HSE06 on r²SCAN geometries predicts that an O atom (bonded to 2 In and 1 Ga; 2.99 Å from the defect) at interstitial H (charge -1; as H on metal; nearest metals Ga at 1.6 Å, Ga at 2.1 Å, Ga at 3.1 Å, In at 3.2 Å and In at 3.2 Å) in amorphous In-Ga-Zn-O (In:Ga:Zn = 3:1:1) (remark: such values missed their lab check; a learned potential made the glass; usually not the lowest form at this charge) has an electric quadrupole coupling constant C_Q of the O-17 nucleus of 5.72 MHz. r2SCAN predicts that an O atom (bonded to 2 In and 1 Ga; 2.67 Å from the defect) at an O vacancy (charge +2; the missing O was bonded to 1 In and 3 Zn; nearest metals Zn at 2.2 Å, In at 2.2 Å, Zn at 2.4 Å, Zn at 2.5 Å and Zn at 3.3 Å) in InGaZnO4 in the amorphous state (remark: such values missed their lab check; a learned potential made the glass) has an electric quadrupole coupling constant C_Q of the O-17 nucleus of 5.66 MHz and a quadrupole asymmetry parameter η of 0.10. r2SCAN predicts that an O atom (bonded to 1 In and 3 Zn; 3.99 Å from the defect) at interstitial H (charge -1; as a hydroxyl; nearest metals In at 2.3 Å, Zn at 2.4 Å, Zn at 2.5 Å, Zn at 2.5 Å and Zn at 2.6 Å) in amorphous In-Zn-O with In:Zn = 1:5 (remark: such values missed their lab check; a learned potential made the glass; metals trap two of the electrons, and in HSE06 such forms are almost never as stable as charge +1; the sign means little, as η is near 1) has an electric quadrupole coupling constant C_Q of the O-17 nucleus of 1.99 MHz and a quadrupole asymmetry parameter η of 0.93. r2SCAN gives an O atom (bonded to 1 Ga and 2 Zn; to 1 In, 1 Ga and 2 Zn without the defect; 2.81 Å from the defect) at interstitial H (charge -1; as a hydroxyl; nearest metals In at 2.4 Å, Zn at 2.5 Å, In at 2.6 Å, Zn at 2.6 Å and Ga at 3.5 Å) in amorphous In-Ga-Zn-O (In:Ga:Zn = 1:1:4) (remark: such values missed their lab check; a learned potential made the glass; it may ionize in a larger cell; metals trap two of the electrons, and in HSE06 such forms are almost never as stable as charge +1) an electric quadrupole coupling constant C_Q of the O-17 nucleus of 4.75 MHz and a quadrupole asymmetry parameter η of 0.69. LAK on r²SCAN geometries predicts that an O atom (bonded to 4 In; 2.66 Å from the defect) at interstitial H (charge -1; as a hydroxyl; nearest metals In at 2.3 Å, In at 2.4 Å, In at 2.4 Å, In at 2.8 Å and In at 2.9 Å) in amorphous In-Ga-Zn-O (In:Ga:Zn = 3:1:2) (remark: such values missed their lab check; a learned potential made the glass; it may ionize in a larger cell; metals trap two of the electrons, and in HSE06 such forms are almost never as stable as charge +1) has an electric quadrupole coupling constant C_Q of the O-17 nucleus of -2.57 MHz. LAK on r²SCAN geometries gives an O atom (bonded to 2 In and 2 Zn; 2.99 Å from the defect) at an O vacancy holding one H (charge +1; as H on metal; the missing O was bonded to 1 In, 1 Ga and 1 Zn; nearest metals Ga at 1.6 Å, Zn at 2.0 Å, In at 2.4 Å, Zn at 3.5 Å and Zn at 3.7 Å) in amorphous In-Ga-Zn-O (In:Ga:Zn = 2:1:2) (remark: such values missed their lab check; a learned potential made the glass) an electric quadrupole coupling constant C_Q of the O-17 nucleus of -2.97 MHz. r2SCAN predicts that an O atom (bonded to 3 In and 1 Ga; 3.05 Å from the defect) at an O vacancy holding one H (charge +1; as H on metal; the missing O was bonded to 2 In and 1 Ga; nearest metals In at 1.9 Å, In at 2.1 Å, Ga at 2.6 Å, Ga at 3.1 Å and Ga at 3.3 Å) in amorphous In-Ga-O with In:Ga = 2:1 (remark: such values missed their lab check; a learned potential made the glass) has an electric quadrupole coupling constant C_Q of the O-17 nucleus of -2.33 MHz and a quadrupole asymmetry parameter η of 0.44. HSE06 on r²SCAN geometries gives an O atom (bonded to 2 Ga and 1 Zn; 2.66 Å from the defect) at interstitial H (charge -1; as H on metal; nearest metals Zn at 1.7 Å, Zn at 1.8 Å, In at 2.1 Å, In at 3.1 Å and In at 3.3 Å) in amorphous In-Ga-Zn oxide (In:Ga:Zn = 2:1:1) (remark: such values missed their lab check; a learned potential made the glass; usually not the lowest form at this charge) an electric quadrupole coupling constant C_Q of the O-17 nucleus of 5.45 MHz. r2SCAN predicts that an O atom (bonded to 4 In; 3.80 Å from the defect) at interstitial H (charge +1; as a hydroxyl; nearest metals Zn at 2.4 Å, In at 2.5 Å, Zn at 2.6 Å, In at 2.6 Å and In at 2.7 Å) in amorphous In-Zn-O with In:Zn = 1:1 (remark: such values missed their lab check; a learned potential made the glass) has an electric quadrupole coupling constant C_Q of the O-17 nucleus of 1.55 MHz and a quadrupole asymmetry parameter η of 0.54. LAK on r²SCAN geometries gives an O atom (bonded to 3 In; 3.18 Å from the defect) at interstitial H (charge -1; as a hydroxyl; nearest metals Zn at 2.5 Å, In at 2.6 Å, In at 2.6 Å, In at 3.0 Å and In at 3.3 Å) in amorphous In-Ga-Zn-O (In:Ga:Zn = 10:1:1) (remark: such values missed their lab check; a learned potential made the glass; it may ionize in a larger cell; metals trap two of the electrons, and in HSE06 such forms are almost never as stable as charge +1) an electric quadrupole coupling constant C_Q of the O-17 nucleus of 4.79 MHz. LAK on r²SCAN geometries predicts that an O atom (bonded to 1 In and 2 Ga; 3.95 Å from the defect) at an O vacancy holding one H (charge -1; as H on metal; the missing O was bonded to 1 Ga and 3 Zn; nearest metals Zn at 1.7 Å, Zn at 1.8 Å, Zn at 2.3 Å, Ga at 2.8 Å and In at 3.5 Å) in amorphous In-Ga-Zn-O (In:Ga:Zn = 1:2:1) (remark: such values missed their lab check; a learned potential made the glass; metals trap two of the electrons, and in HSE06 such forms are almost never as stable as charge +1) has an electric quadrupole coupling constant C_Q of the O-17 nucleus of 5.39 MHz. r²SCAN with semicore states gives an O atom (bonded to 1 In, 1 Ga and 1 Zn at 1.86 to 2.16 Å) in amorphous In-Ga-Zn-O (In:Ga:Zn = 4:2:3) (pristine, quenched model 3) (remark: such values missed their lab check; a learned potential made the glass) an electric quadrupole coupling constant C_Q of the O-17 nucleus of 4.68 MHz. LAK on r²SCAN geometries gives an O atom (bonded to 3 Ga at 1.83 to 2.06 Å) in amorphous In-Ga-O with In:Ga = 1:5 (pristine, quenched model 2) (remark: such values missed their lab check; a learned potential made the glass) an electric quadrupole coupling constant C_Q of the O-17 nucleus of 5.41 MHz. HSE06 on r²SCAN geometries predicts that an O atom (bonded to 4 In at 2.11 to 2.25 Å) in amorphous In-Zn-O with In:Zn = 5:1 (pristine, quenched model 2) (remark: such values missed their lab check; a learned potential made the glass) has an electric quadrupole coupling constant C_Q of the O-17 nucleus of 1.64 MHz. r2SCAN predicts that an O atom (bonded to 3 Zn; 2.97 Å from the defect) at an O vacancy holding two H (charge +2; as one H on metal and a hydroxyl; the missing O was bonded to 2 Ga and 1 Zn; nearest metals Ga at 1.7 Å, Ga at 2.1 Å, Zn at 2.2 Å, Zn at 3.3 Å and Zn at 3.5 Å) in amorphous Ga-Zn-O with Ga:Zn = 1:1 (remark: such values missed their lab check; a learned potential made the glass) has an electric quadrupole coupling constant C_Q of the O-17 nucleus of 4.80 MHz and a quadrupole asymmetry parameter η of 0.25. LAK on r²SCAN geometries gives an O atom (bonded to 2 Ga and 1 Zn; 3.19 Å from the defect) at an O vacancy holding one H (charge -1; as H on metal; the missing O was bonded to 2 Ga and 1 Zn; nearest metals Ga at 1.2 Å, Ga at 1.8 Å, Zn at 2.5 Å, Ga at 3.3 Å and Ga at 3.3 Å) in amorphous Ga-Zn-O with Ga:Zn = 5:1 (remark: such values missed their lab check; a learned potential made the glass; metals trap two of the electrons, and in HSE06 such forms are almost never as stable as charge +1) an electric quadrupole coupling constant C_Q of the O-17 nucleus of 5.27 MHz.